First-principles data

Crystal & Space group & Theory & Result \\
\hline
Zr-Pd-Zn-In compound Zr$_3$Pd$_3$ZnIn$_2$ & Amm2 & DFT (r2SCAN) & worst-axis ρ$_{0λ}$ 121 ×10⁻¹⁶ Ω m² \\
Zr-Mn-Al compound Zr$_2$MnAl & P4/mmm & DFT (r2SCAN) & worst-axis ρ$_{0λ}$ 51.0 ×10⁻¹⁶ Ω m² \\
scandium aluminum boride ScAlB$_3$ & Cmcm & DFT (r2SCAN) & worst-axis ρ$_{0λ}$ 32.2 ×10⁻¹⁶ Ω m² \\
Ca2InGa2 & C2/m & DFT (r2SCAN) & worst-axis ρ$_{0λ}$ 47.1 ×10⁻¹⁶ Ω m² \\
titanium gallium carbide Ti$_6$Ga$_2$C & P-62m & DFT (r2SCAN) & worst-axis ρ$_{0λ}$ 59.8 ×10⁻¹⁶ Ω m² \\
Mn-Rh-Pd compound Mn$_2$Rh$_9$Pd & P4/mmm & DFT (r2SCAN) & worst-axis ρ$_{0λ}$ 15.0 ×10⁻¹⁶ Ω m² \\
Zr-Mn-Pt compound ZrMn$_2$Pt$_9$ & P4/mmm & DFT (r2SCAN) & worst-axis ρ$_{0λ}$ 15.5 ×10⁻¹⁶ Ω m²; spin polarization of the current 3 % \\
Cu3Ag & P4/nmm & DFT (r2SCAN) & worst-axis ρ$_{0λ}$ 8.46 ×10⁻¹⁶ Ω m² \\
Ba$_5$Si$_2$Te & I4/mcm & DFT (r2SCAN) & worst-axis ρ$_{0λ}$ 68.8 ×10⁻¹⁶ Ω m²; spin polarization of the current -1 % \\
strontium calcium tin nitride SrCa$_2$SnN & P4/mmm & r²SCAN+rVV10 & worst-axis ρ$_{0λ}$ 62.2 ×10⁻¹⁶ Ω m²; spin polarization of the current -6 % \\
Sc-Mg-In compound Sc$_4$Mg$_3$In & R-3m & DFT (r2SCAN) & worst-axis ρ$_{0λ}$ 18.1 ×10⁻¹⁶ Ω m² \\
RbCu2NiCl8 & P-3 & r²SCAN+U+rVV10 & worst-axis ρ$_{0λ}$ 205 ×10⁻¹⁶ Ω m²; spin polarization of the current -100 % \\
TaNb2VSe8 & R3m & r²SCAN+rVV10 & worst-axis ρ$_{0λ}$ 912 ×10⁻¹⁶ Ω m²; spin polarization of the current 13 % \\
CaYAg4 & Cmmm & DFT (r2SCAN) & worst-axis ρ$_{0λ}$ 15.4 ×10⁻¹⁶ Ω m² \\
CaCu4Al & Cmmm & DFT (r2SCAN) & worst-axis ρ$_{0λ}$ 13.6 ×10⁻¹⁶ Ω m² \\
La-Ni-Pd-Al compound LaNiPdAl$_5$ & Imm2 & DFT (r2SCAN) & worst-axis ρ$_{0λ}$ 19.3 ×10⁻¹⁶ Ω m² \\
Sc-Rh-Ir-Al compound Sc$_2$RhIrAl$_4$ & Amm2 & DFT (r2SCAN) & worst-axis ρ$_{0λ}$ 14.1 ×10⁻¹⁶ Ω m² \\
MoRh2Zn & P4/mmm & DFT (r2SCAN) & worst-axis ρ$_{0λ}$ 9.08 ×10⁻¹⁶ Ω m² \\
Ta-V-Mo compound Ta$_3$VMo$_4$ & P4/mmm & DFT (r2SCAN) & worst-axis ρ$_{0λ}$ 9.20 ×10⁻¹⁶ Ω m² \\
BaAg7Al5 & Imm2 & DFT (r2SCAN) & worst-axis ρ$_{0λ}$ 25.6 ×10⁻¹⁶ Ω m² \\
Y2Mg3Au9 & C222 & DFT (r2SCAN) & worst-axis ρ$_{0λ}$ 18.9 ×10⁻¹⁶ Ω m² \\
calcium copper indium germanide Ca$_3$CuIn$_3$Ge$_2$ & P-62m & DFT (r2SCAN) & worst-axis ρ$_{0λ}$ 39.7 ×10⁻¹⁶ Ω m² \\
yttrium niobium silicide YNb$_2$Si$_2$ & I4/mmm & DFT (r2SCAN) & worst-axis ρ$_{0λ}$ 33.0 ×10⁻¹⁶ Ω m² \\
Ho-Co-Sn compound HoCoSn & Pnma & DFT (r2SCAN) & worst-axis ρ$_{0λ}$ 44.3 ×10⁻¹⁶ Ω m² \\